Simulation summary

At the transition-state theory on optB88-vdW//r2SCAN+rVV10 level, the reaction CoCp2 → Co(C5H5)* + C5H5* (CoCp2 = bis(cyclopentadienyl)cobalt) at a full inhibitor layer of acetic acid (bound by AcOH → C2H3O2* + ½ H2; 7.6 per nm²) on pristine Ru(0001) (1.57 nm² supercell, gas pressure 10 Pa) (remark: not checked against measurements; an inhibitor lifts off the surface, over an unknown barrier; from a constrained structure, not a true saddle; includes a rearrangement of the surface; the inhibitors move aside, over an unknown barrier; with estimated vibrations) shows a log10 of the rate constant of the reaction from the adsorbed state in s⁻¹ (250 °C) of -34.5.
According to optB88-vdW//r2SCAN+rVV10, the reaction [C4H9S]* + MoCl5 → Cl* + [C4H9S]MoCl4 at a full inhibitor layer of butanethiol (bound by BuSH + F* → C4H9S* + HF; 4.2 per nm²), less one molecule per cell, on fluorine-functionalized amorphous HfO₂ at a coverage of 6.7 F/nm² (supercell area of 1.19 nm²) (remark: not checked against measurements; from a constrained structure, not a true saddle; one patch of a glass that a learned potential made; the slab has a lower form; the top may be a constrained point on the way into the layer) has a transition-state energy (relative to the separated reactants) of -0.64 eV.
At the transition-state theory on r2SCAN+rVV10 level, methoxo(methyl)bis(methylcyclopentadienyl)hafnium adsorbed on bare Pt(111) (1.07 nm² cell) (remark: its electronic state is in doubt) shows a Arrhenius activation energy of molecular desorption (250 °C) of 2.04 eV, a log10 of the prefactor of molecular desorption in s⁻¹ (250 °C) of 19.1, a log10 of the rate constant of molecular desorption in s⁻¹ (150 °C) of -5.1, a log10 of the rate constant of molecular desorption in s⁻¹ (250 °C) of -0.5, a log10 of the rate constant of molecular desorption in s⁻¹ (350 °C) of 2.6 and a log10 of the rate constant of molecular desorption in s⁻¹ (450 °C) of 4.9.
At the optB88-vdW//r2SCAN+rVV10 level, the reaction Ru(dmbd)(CO)2* + H2 → RuH(CO)2(dmbd·H)* (and then RuC8H12O2 leaves to the gas) on Si(100)-(2×1), with one H on each dimer atom, carrying the product of Ru(dmbd)(CO)3 → Ru(dmbd)(CO)2* + CO (supercell area of 1.18 nm²) (remark: not checked against measurements) shows a reaction energy (from the separated reactants to the adsorbed products) of 0.18 eV, a reaction energy (from the separated reactants to the separated products) of 0.73 eV and a desorption energy of the gaseous product of 0.55 eV.
According to transition-state theory on rev-vdW-DF2//r2SCAN+rVV10, Mo(CO)6 adsorbed on a full inhibitor layer of trimethoxy(phenyl)silane (bound by SiPh(OMe)3 → SiC8H11O2* + CH3O*; 1.1 per nm²) on bare TiN(100) (1.78 nm² cell) (remark: not checked against measurements; with estimated vibrations) has a Arrhenius activation energy of molecular desorption (250 °C) of 0.80 eV, a log10 of the rate constant of molecular desorption in s⁻¹ (150 °C) of 9.3, a log10 of the rate constant of molecular desorption in s⁻¹ (250 °C) of 11.2 and a log10 of the rate constant of molecular desorption in s⁻¹ (350 °C) of 12.4.
According to transition-state theory on rev-vdW-DF2//r2SCAN+rVV10, the reaction Hf(NMe2)4 → C8H23HfN4* + H* (by C-H scission; Hf(NMe2)4 = tetrakis(dimethylamido)hafnium) at a full inhibitor layer of (dimethylamino)dimethyl(3,3,3-trifluoropropyl)silane (bound by SiMe2(C2H4CF3)(NMe2) → SiC6H13NF3* + CH3*; 1.3 per nm²), less one molecule per cell, on pristine W(110) (1.48 nm² supercell, gas pressure 10 Pa) (remark: not checked against measurements; with estimated vibrations) has a Arrhenius activation energy of the reaction from the adsorbed state (250 °C) of 0.37 eV, a log10 of the rate constant of the reaction from the adsorbed state in s⁻¹ (250 °C) of 9.5, a log10 of the reverse rate constant in s⁻¹ (250 °C) of 1.2 and a log10 of the reaction probability per collision (250 °C) of 0.0.
At the transition-state theory on r2SCAN+rVV10 level, the reaction [C4H12NSi]* + Ru(tmm)(CO)3 → [C4H12NSi]Ru(tmm)(CO)2* + CO (Ru(tmm)(CO)3 = tricarbonyl(trimethylenemethane)ruthenium) at a full inhibitor layer of bis(dimethylamino)dimethylsilane (bound by SiMe2(NMe2)2 + H* → SiC4H12N* + C2H7N; 2.0 per nm²), less one molecule per cell, on amorphous MoO3 with 4.1 OH per nm² (a model of molybdenum's native oxide) (1.46 nm² cell, gas at 10 Pa) (remark: not checked against measurements; from a constrained structure, not a true saddle; its electronic state is in doubt; one patch of a glass that a learned potential made; with estimated vibrations) shows a log10 of the prefactor of the reaction from the adsorbed state in s⁻¹ (250 °C) of 12.2 and a log10 of the rate constant of the reaction from the adsorbed state in s⁻¹ (250 °C) of -3.3.
At the rev-vdW-DF2//r2SCAN+rVV10 level, the reaction C5H13O2Si* + H* → C3H8 + C2H6O2Si* at a full inhibitor layer of trimethoxy(propyl)silane (bound by Si(nPr)(OMe)3 + H* → SiC5H13O2* + CH4O; 2.0 per nm²) on W native oxide, modeled as a-WO₃ with 4.1 OH/nm² (supercell area of 1.46 nm²) (remark: r2SCAN+rVV10 missed its lab check on layers' densities and losses; one patch of a glass that a learned potential made) shows a reaction energy (to the adsorbed products) of 1.61 eV.
At the optB88-vdW//r2SCAN+rVV10 level, MoO2Cl2 adsorbed on a full inhibitor layer of benzoic acid (bound by PhCOOH → C7H5O2* + ½ H2; 2.0 per nm²) on pristine Mo(110) (supercell area of 1.54 nm²) (remark: not checked against measurements) shows a molecular adsorption energy (negative if bound) of -1.91 eV.
According to transition-state theory on r2SCAN+rVV10, the reaction Ru(tmm)(CO)3 → Ru(tmm)(CO)2* + CO (Ru(tmm)(CO)3 = tricarbonyl(trimethylenemethane)ruthenium) at a full inhibitor layer of octylphosphonic acid (bound by OctPO3H2 + OH* → PC8H18O3* + H2O; 4.1 per nm²) on a-SiO₂ slab with 4.1 surface OH per nm² (1.45 nm² supercell, gas pressure 10 Pa) (remark: not checked against measurements; from a constrained structure, not a true saddle; one patch of a glass that a learned potential made; the slab has a lower form; with estimated vibrations) has a log10 of the prefactor of the reaction from the adsorbed state in s⁻¹ (250 °C) of 11.9 and a log10 of the rate constant of the reaction from the adsorbed state in s⁻¹ (250 °C) of -48.9.
According to optB88-vdW//r2SCAN+rVV10, the reaction [C6H5N]H* + Ru(EtCp)2 → [C6H5N]Ru(EtCp)* + EtCpH (Ru(EtCp)2 = bis(ethylcyclopentadienyl)ruthenium) at a full inhibitor layer of aniline (bound by aniline + OH* → C6H6N* + H2O; 4.3 per nm²), less one molecule per cell, on a-InGaZnO₄ slab with 6.9 surface OH per nm² (supercell area of 1.16 nm²) (remark: not checked against measurements; a higher saddle may lie on the way; crowded by its periodic images; one patch of a glass that a learned potential made; the slab has a lower form) has an activation barrier (from the adsorbed state) of 4.12 eV.
According to r2SCAN+rVV10, MoCl5 adsorbed on a full inhibitor layer of butylphosphonic acid (bound by BuPO3H2 → PC4H10O3* + H*; 2.8 per nm²) on wurtzite CoO(0001) with 5.7 bridging OH per nm² (a model of native cobalt oxide) (supercell area of 1.40 nm²) has a shortest distance from the molecule's Cl to an inhibitor's H of 1.98 Å, a shortest distance from the molecule's Mo to an inhibitor's O of 2.13 Å, a height of the precursor's Mo above the undisturbed layer's top heavy atom of -1.9 Å and a net Bader charge of the adsorbed molecule of -0.77 e.